Simulation summary

crystal; system; functional; remark; core-level O 1s binding energy (from the vacuum level of the adsorbate-free surface, calibrated to one measured line) [eV]; core-level O 1s binding-energy shift (relative to the substrate's own line) [eV]; initial-state part of the O 1s shift (relative to the substrate's own line) [eV]; final-state (screening) part of the O 1s shift (relative to the substrate's own line) [eV]
α-cristobalite SiO2(101) slab with single (Q3) silanols at a coverage of 4.9 nm⁻²; "O atom (in C10H12HfLaO3; bonded to H, Hf and La) of the adsorbed product of the step Hf-O-H* + LaCp3 → Hf-O-La(C5H5)2* + CpH (earlier: HfCl4 binds at O-H and loses Cl as HCl, then H2O replaces the grafted group's Cl with OH, releasing HCl (three times)), surface coverage 0.61 nm⁻²"; r2SCAN ΔSCF on r2SCAN+rVV10 geometries; "its lab check passed, but had no case like this; the product may have lower forms"; 538.19; 0.22; 0.35; -0.13